Al$_{3}$PAs$_{2}$ [#44], neutral As-site vacancy, 30-atom cell / PBE+D3 / largest spin moment on one atom 0.272 μB
Na$_{2}$MnCl$_{4}$ [#55] / WC+U / largest spin moment on one atom 4.661 μB
monoclinic chromic chloride, 2D sheet, 1 layer / rev-vdW-DF2 / largest spin moment on one atom 2.843 μB
magnesium thiochromite [#227] / LDA / largest spin moment on one atom 2.731 μB
ordered Mg$_{0.5}$Zn$_{0.5}$O [#160], N incorporated on the O sublattice (next to 3 Mg and 1 Zn), under +3% of biaxial strain in the (0001) plane ({111} on the underlying cubic axes), 1 in 14 / PBE (remark: doubtful) / largest spin moment on one atom 0.485 μB
LiCrSSe [#160] / PBE / largest spin moment on one atom 2.778 μB
Hf$_{2}$ZrMoO$_{8}$ [#38] / PBE / largest spin moment on one atom 1.698 μB
Cs$_{2}$MnS$_{2}$ [#72] / PBE / largest spin moment on one atom 4.118 μB
WSSe, Bi incorporated on the S sublattice in a sheet, 1 in 12 / HSE06 / largest spin moment on one atom 0.157 μB
GST-124, Cd incorporated on the Sb sublattice (site 1 of 2) in a sheet, 1 in 8 / PBEsol / largest spin moment on one atom 0.062 μB
rhombohedral MnNiTi2O6 [R3, #146] / r2SCAN / largest spin moment on one atom 3.999 μB
AgCrTiS4 [Imma] / PBEsol / largest spin moment on one atom 2.755 μB
NiSnBr$_{6}$ [#146], 2D sheet, 1 layer / PW91 / largest spin moment on one atom 1.395 μB
CrGaO$_{3}$ [#155] / PBE / largest spin moment on one atom 2.571 μB
Fe$_{2}$PCl, 2D sheet / HSE03 (remark: doubtful: differences from other cells or methods may come from unequal k-meshes, smearings or other settings) / largest spin moment on one atom 2.976 μB
rutile titanium(IV) oxide [#136], vanadium incorporated on the Ti sublattice, 1 in 8 / PBEsol / largest spin moment on one atom 0.829 μB